compound, case, functional, remark, classical capture barrier from the configuration-coordinate curves (electron capture at charge +1) [eV], Marcus capture barrier (electron capture at charge +1) [eV]
ferroelectric orthorhombic HfO2, "fluorine-on-oxygen substitution, O sublattice position coordinated by 3 Hf atoms, mean separation 2.10 Å, total spin magnetization 0 μB (charge state +1), 1 μB (charge state 0)", HSE06, "one charge is never the lowest (negative U); from an extrapolated curve; such barriers missed their lab check, and real ones can be far lower", 0.08, 0.10